Computed values

rev-vdW-DF2 run on LaLuAg2O2 (space group Imma) (remark: doubtful: it includes the strain energy of another functional's geometry) finished: mixing energy relative to LaAgO and LuAgO in the P4/nmm structure = 10.88 meV atom⁻¹